{"compound": "In3Al2P2As3", "space_group": "R3m", "method": "r2SCAN meta-GGA", "average volume per atom [A^3/atom]": 25.1}